trigonal K6O2Se [P-31m]
functional: MVS
CBM effective mass: 0.44 mₑ

orthorhombic Mg5OSe4 [Immm]
functional: PBEsol
CBM effective mass: 0.17 mₑ